| Crystal | Theory | Δz of Mn from the topmost clean-surface atoms (positive outward) [Å] | Mn offset from the lattice site [Å] | Shortest Mn–Cu distance [Å] | Bader charge on Mn [e] | Change in slab magnetic moment [μ_B] | Maximum atomic displacement d_max in the host [Å] |
|---|---|---|---|---|---|---|---|
| substitutional Mn at a site 3.6 Å below the Cu(100) surface | rev-vdW-DF2 | -3.54 | 0.02 | 2.56 | 0.54 | 3.9 | 0.06 |